DFT results

formula, space group, functional, result
SrAlC2 (strontium aluminum carbide), #166, HSE, computed least direct gap 2.21 eV
PdS2O7, #87, HSE, computed least direct gap 2.22 eV; computed band gap with spin-orbit coupling 2.24 eV
MoSi2O7, P21, r²SCAN+rVV10, computed least direct gap 2.22 eV
Sr2Fe3O6Te, #121, HSE, computed least direct gap 2.52 eV; computed band gap with spin-orbit coupling 2.16 eV
P2O5, #43, HSE, computed least direct gap 7.63 eV